DFT results

With r²SCAN, we obtain for the (001) surface of BaMg2Au (Cmcm) (8.4 Å film) a γ_surf of 0.68 J/m^2.
Calculations on In2La2Se5TeZn2 (Pm, no. 6) with MACE-MPA-0 (machine-learned potential) yield a B0 of 19 GPa.
Calculations on a neutral Zn monovacancy (site 3 of 3) in GaMn2Zn5 (Pbam, no. 55) (supercell of 32 atoms) with DFT-LDA yield a D(E) averaged from about 0.4 eV below to about 0.4 eV above EF of 0.540 states/eV per atom, a spin polarisation near the Fermi level of -19.50 %, a net magnetic moment of the simulation cell (spin only) of 20.65 μ_B and a largest atomic spin magnetic moment of 2.892 μ_B.
With GGA-PBEsol, we obtain for Bi on the Ru site in LaO6RuSb (P312, no. 149) (substitution level 1/6) a net magnetic moment of the simulation cell (spin only) of 11 μ_B and a largest atomic spin magnetic moment of 1.374 μ_B.